## LuV6Sn6 [P6/mmm]
r2SCAN results
5d orbital population per Lu atom (occupied states): 2.5
DOS-weighted average of E − E_F over occupied Lu 5d states: -2.49 eV
4f orbital population per Lu atom (occupied states): 14
DOS-weighted average of E − E_F over occupied Lu 4f states: -4.88 eV
3d orbital population per V atom (occupied states): 4.0
DOS-weighted average of E − E_F over occupied V 3d states: -1.45 eV